- Mg2YAu2 (space group I4/mmm), (100) surface, 6.1 Å film: DFT-r2SCAN density of states within about 0.2 eV of the Fermi level 0.594 states/eV per atom
- (100)-oriented Nb3Al2 surface (space group P4/mbm), 10.4-Å-thick slab: DFT-HSE06 density of states within about 0.2 eV of the Fermi level 0.570 states/eV per atom
- (110)-oriented V2MoMn surface (space group F-43m), 6.2-Å-thick slab: N12 density of states within about 0.2 eV of the Fermi level 1.337 states/eV per atom
- (110)-oriented Pd2Au2Ag3 surface (space group C2/m), 7.3-Å-thick slab: optB88-vdW density of states within about 0.2 eV of the Fermi level 0.364 states/eV per atom
- (10-10)-oriented LaY2In6 surface (space group P6/mmm), 14.7-Å-thick slab: MS-PBEl (remark: doubtful) density of states within about 0.2 eV of the Fermi level 0.575 states/eV per atom
- (101)-oriented Ti5AlSb2 surface (space group I4/mcm), 9.2-Å-thick slab: DFT-PBEsol density of states within about 0.2 eV of the Fermi level 1.241 states/eV per atom
- Ta2WCu, (110)-oriented slab, ~9 Å thick: DFT-PBEsol density of states within about 0.2 eV of the Fermi level 0.829 states/eV per atom
- (110)-oriented VPdAu surface (space group I4mm), 9.7-Å-thick slab: DFT (LDA) density of states within about 0.2 eV of the Fermi level 0.998 states/eV per atom
- (110)-oriented MoNiP surface (space group Pnma), 9.2-Å-thick slab: vdW-DF2 density of states within about 0.2 eV of the Fermi level 0.782 states/eV per atom
- InAl2NAs2 (space group Cm): MS-PBEl density of states within about 0.2 eV of the Fermi level 0.054 states/eV per atom
- manganese (Mn) (space group P63/mmc): DFT-PBEsol density of states within about 0.2 eV of the Fermi level 1.339 states/eV per atom
- MgSc3Ir2 (space group P4/mmm), (110) surface, 8.8 Å film: mBEEF (remark: doubtful) density of states within about 0.2 eV of the Fermi level 0.840 states/eV per atom